Computed values

formula; method; minimum bond length from adsorbed-species carbon to surface cobalt [Å]; longest C-N bond length in the adsorbate [Å]; d(C–C) in the adsorbate [Å]
adsorbed CH3N(C)CHCNC on Co(0001); rev-vdW-DF2; 1.80; 1.46; 1.39